Simulation summary

With mBEEF, we obtain for the (0 1 0) facet of Ag₂In₂GeO₆ (space group C2/m, monoclinic) (9.5 Å film) an ionization energy of 4.8 eV.
Calculations on the (0 0 1) facet of Ni₄CuSe₈ (space group F4̄3m, cubic) (14.8 Å film) with vdW-DF3-opt2 yield a density of electronic states g(E) within roughly 0.2 eV on either side of the Fermi level of 0.600 states/eV per atom.
With DFT-HSE06, we obtain for the (1 0 0) facet of Mn₂CoNi (space group I4̄m2, tetragonal) (5.2 Å film) (remark: doubtful: the run may have ended in a false, metastable or unconverged electronic or spin state) a net magnetic moment μ of 2.5 Bohr magnetons per atom.
Calculations on BaRh₂Zn (space group R3̄m, rhombohedral) with DFT-HSE06 yield an enthalpy of formation of -0.4 eV per atom.
Calculations on boron-site oxygen (O_B) in FeNiB (space group Pnma, orthorhombic) (1 in 8) with DFT (LDA) yield a density of electronic states g(E) within roughly 0.4 eV on either side of the Fermi level of 0.728 states/eV per atom, a spin polarization near EF of -44.95 %, a cell spin magnetic moment of 19.11 μB and a largest local magnetic moment (spin contribution) of 2.314 μB.
With r2SCAN+SOC, we obtain for aluminum-site lead (Pb_Al) (site 1 of 3) in WAl₅ (space group P6₃22, hexagonal) (1 in 40) a density of electronic states g(E) within roughly 0.4 eV on either side of the Fermi level of 0.195 states/eV per atom.
With TASK, we obtain for the (101̄1) facet of hexagonal close-packed Ni (7.5 Å film) a work function of 4.5 eV. Measurements on Ni (Fm-3m) find a work function of 4.91 eV (mean of literature values).
With DFT-HSE06, we obtain for In substituting for Au in Hf2AuN (space group P63/mmc) (1 in 8) (remark: doubtful: it includes the strain energy of another functional's geometry) a substitution energy of 0.1 eV.